First-principles data

Calculations on SiH2Cl2 adsorbed on fluorinated rutile GeO2(110), with 5.6 terminal F and 5.6 bridging F per nm² (coverage 0.93 per nm², intact) with r2SCAN+rVV10 (remark: at best metastable, as a reacted form is lower in r2SCAN+rVV10) yield a nearest nonbonded approach of adsorbate Cl to surface F of 3.23 angstrom, a largest change in d(Si–Cl) from the free to the adsorbed molecule of 0.005 angstrom and a largest change in d(Si–H) from the free to the adsorbed molecule of -0.002 angstrom.